First-principles data

Q: What does r²SCAN give for an oxygen–gallium divacancy in IGZO in P2/m, #10 (with its cations ordered, on the O site with 2 Ga + 2 Zn neighbours at a mean 1.99 Å, net spin 2 μB at charge +1 and 1 μB at charge 0) (remark: one charge is never the lowest (negative U); this method missed its lab check)?
A: The (0/+1) thermodynamic transition level above the valence band edge is 0.12 eV and the (0/+1) thermodynamic transition level below the conduction band edge is 1.67 eV.

Task: estimate the rev-vdW-DF2//r²SCAN+rVV10 result for an inhibitor layer of hexafluoroacetylacetone (enol) (bound by Hhfac + OH* → C5HO2F6* + H2O) on methylated amorphous SiO2 (a model of SiOCH), with 2.8 Si-CH3 and 1.4 OH per nm² (1.45 nm² cell) (remark: r2SCAN+rVV10 missed its lab check on layers' densities and losses; another form might fill its gaps; one patch of a glass that a learned potential made; the slab may have a lower form; this layer may not form).
Answer: saturation coverage θ_sat (filled until no sites remain or further molecules gain over 0.6 eV less than the first) 0.7 molecules per nm²

Task: estimate the PBEsol result for P42/nmc tetragonal ZrO2:(Ta,N), Ta on 6.25% of cation sites, N on 3.12% of anion sites (stress-free, one quasi-random Zr30Ta2O62N2 cell) (remark: not checked against measurements).
Answer: shortest lattice parameter of the pseudocubic cell 5.067 Å, bpc (apc ≤ bpc ≤ cpc) 5.069 Å and max(apc, bpc, cpc) 5.187 Å

Q: What does HSE06-D3(BJ)//r²SCAN+rVV10 give for the reaction OH* + BuSH → SBu* + H2O (BuSH = butanethiol) on a-HfO2 (6.7 OH/nm²) (1.19 nm² cell) (remark: r2SCAN+rVV10 missed its lab check on barriers; a lower path may exist; one patch of a glass that a learned potential made)?
A: The activation barrier relative to the adsorbed state is 0.51 eV and the energy of the transition state with respect to the separated reactants is -0.75 eV.

Q: What does optB88-vdW//r²SCAN+rVV10 give for the reaction Si-H* + PH3 → Si-PH2* + H2 on hydrogen-terminated silicon (110) surface with one H atom on each topmost Si (1.25 nm² cell) (remark: not checked against measurements)?
A: The ΔE, separated reactants → adsorbed products is -0.27 eV, the reaction energy from the separated reactants to the separated products is -0.21 eV and the energy required to desorb the gaseous product is 0.06 eV.

Q: What does harmonic transition-state theory on RPBE//rev-vdW-DF2 give for the surface dissociation step CH3CCH3* + * → CH3CCH2* + H* on N/Ti-terminated TiN(100)?
A: The 200 °C forward rate constant, log10(k/s⁻¹) is 6.1, the 300 °C forward rate constant, log10(k/s⁻¹) is 7.5, the 400 °C forward rate constant, log10(k/s⁻¹) is 8.5 and the log10 of the backward rate constant in site⁻¹ s⁻¹ at 300 °C and unit coverages is 4.2.

Task: estimate the RPBE//rev-vdW-DF2 result for MoO2Cl2(ads) → MoO2Cl(ads) + Cl(ads) on the Mo(321) surface (remark: it probably has a faster way to split; no saddle, as the path falls straight to the products).
Answer: top of the proposed energy profile, referenced to the adsorbed reactant 0.25 eV and Ea,app along the proposed path (gas-phase reactant as reference) -3.90 eV

Q: What does r²SCAN give for gallium nitride in P6_3mc, #186 (wurtzite structure, under a constant hydrostatic pressure of 8 GPa, in tension along [0001], other stresses relaxed, stress and strain counted from the hydrostatic state)?
A: The tensile Cauchy stress σ at a strain of 15% is 44.4 GPa, the tensile Cauchy stress σ at a strain of 15.8% is 44.7 GPa, the tensile Cauchy stress σ at a strain of 17.5% is 43.8 GPa and the tensile Cauchy stress σ at a strain of 20% is 37.8 GPa.

Task: estimate the PBEsol result for migration of the Ge_Ru–Va_Ru pair in hcp ruthenium in P6_3/mmc, #194 (path: the lowest for long-range travel) (remark: a rival form or path lies close; this method missed its lab check).
Answer: activation volume for migration (positive when the barrier increases with pressure) 2.0 Å3, biaxial strain sensitivity of the activation energy for migration, (001) plane, tension positive -83 meV/%, lowest (signed) strain coefficient of the migration energy among orientations, under uniaxial tension along [100] -73 meV/% and maximum strain derivative of the migration barrier over orientations, uniaxial stress along [100] (tensile strain positive) 55 meV/%

Q: What does transition-state theory on optB88-vdW//r²SCAN+rVV10 give for trichloro(cyclopentadienyl)hafnium adsorbed on a full inhibitor layer of aniline (bound by aniline → C6H6N* + ½ H2; 2.0 per nm²), less one molecule per cell, on bare W(110) slab (1.48 nm² cell) (remark: not checked against measurements; with estimated vibrations)?
A: The activation energy for molecular desorption from the Arrhenius equation at 250 °C is 2.20 eV, the log10 of the rate constant for non-dissociative desorption in s⁻¹ at 150 °C is -7.6, the log10 of the rate constant for non-dissociative desorption in s⁻¹ at 250 °C is -2.5 and the log10 of the rate constant for non-dissociative desorption in s⁻¹ at 350 °C is 0.8.

Q: What does LAK on r²SCAN geometries give for an O atom (neighbours Ga at 1.86 Å (which has 4 O), Ga at 1.88 Å (4 O), Ga at 1.89 Å (3 O); 3.09 Å from the defect) at an O vacancy holding one H (charge 0; as H on metal; the missing O was bonded to 3 In and 1 Ga; nearest metals Zn at 1.7 Å, Ga at 1.8 Å, In at 2.5 Å, Zn at 2.9 Å and Zn at 3.5 Å) in amorphous In-Ga-Zn oxide (In:Ga:Zn = 3:1:2) (remark: not checked against measurements; a learned potential made the glass; this form is never the stable one in HSE06)?
A: The isotropic ¹⁷O hyperfine constant a_iso is -65.9 MHz, the principal value of A(¹⁷O) with the smallest magnitude is -56.8 MHz, the ¹⁷O hyperfine coupling Ayy (intermediate-magnitude principal value) is -56.9 MHz and the oxygen-17 principal hyperfine parameter A of largest magnitude is -83.9 MHz.

Q: What does B3LYP-D4/C-PCM with no outer waters give for the aqueous species Ru(C2H3N3)2(H2O)4³⁺ (octahedral, doublet, ligand bound by 2 ring N, protonated at ring N ×2; ligand, in any protonation state: 1,2,4-triazole)?
A: The highest normal-mode frequency (harmonic) is 3788 cm^-1.